Calculated properties

surface reaction H2O* + Cl* → HCl* + OH* on the Ru/Si-terminated (110) surface of CsCl-type RuSi by r²SCAN+rVV10//rev-vdW-DF2 (remark: the same calculation in rev-vdW-DF2 missed its lab check) => activation barrier with respect to the separately adsorbed reactants 0.70 eV
reaction of Ir(acac)2* with H* to form Ir(acac)* and Hacac* on the Ir(111) surface, Hacac: acetylacetone (enol), acac: acetylacetonate by rev-vdW-DF2 (remark: this method missed its lab check; the saddle is only one stage's, and another may be higher; the barrier may be too low, as DFT didn't follow the whole path; DFT didn't follow the whole path) => activation barrier with respect to the separately adsorbed reactants 0.94 eV
surface reaction CH3N(CH2)CH2(ads) + O(ads) → CH3N(CH)CH2(ads) + OH(ads) on Mo(110) by r²SCAN+rVV10//rev-vdW-DF2 (remark: the same calculation in rev-vdW-DF2 missed its lab check) => activation barrier with respect to the separately adsorbed reactants 1.38 eV
the reaction H2* + I* → HI* + H* on Si-terminated TaSi2(10-12) by r²SCAN+rVV10//rev-vdW-DF2 (remark: the same calculation in rev-vdW-DF2 missed its lab check; the surface itself rearranges) => activation barrier with respect to the separately adsorbed reactants 1.34 eV
reaction Ti(N(CH3)2)4* + H* → Ti(N(CH3)2)3* + HN(CH3)2* on Si-terminated C54-TiSi2(111) by RPBE//rev-vdW-DF2 (remark: a lower path, on which other bonds change too, may exist; the barrier may be far too high, as the path may not begin at the reactant's lowest pose; only an estimate, as no saddle converged) => activation barrier with respect to the separately adsorbed reactants 0.80 eV
reaction Ru(dmbd)* + O* → Ru(CH3C(CH)C(CH2)CH3)* + OH* on Ru(10-11), dmbd: 2,3-dimethylbutadiene by rev-vdW-DF2 (remark: this method missed its lab check) => activation barrier with respect to the separately adsorbed reactants 1.54 eV
reaction Ni(dmap)* + H* → Ni* + Hdmap* on Ni/Si-terminated NiSi(111), Hdmap: 1-dimethylamino-2-propanol, dmap: 1-dimethylamino-2-propoxide by optB88-vdW//rev-vdW-DF2 (remark: the same calculation in rev-vdW-DF2 missed its lab check; the saddle is only one stage's, and another may be higher; a much lower path may exist; DFT didn't follow the whole path) => activation barrier with respect to the separately adsorbed reactants 2.50 eV
surface reaction C2H5(ads) + O(ads) → C2H4(ads) + OH(ads) on Ni(111) by optB88-vdW//rev-vdW-DF2 (remark: the same calculation in rev-vdW-DF2 missed its lab check) => activation barrier with respect to the separately adsorbed reactants 1.03 eV